{"compound": "H2S adsorbed on α-cristobalite SiO2(101) with 4.9 Si-CH3 per nm²", "system": "coverage 0.61 per nm², intact", "method": "rev-vdW-DF2//r2SCAN+rVV10", "remark": "not checked against measurements", "adsorption energy (negative if bound) [eV]": -0.21}